With r²SCAN+rVV10, we obtain for Na4OI2 (I4/mmm) a shear modulus of 15 GPa and a Young's modulus E of 39 GPa.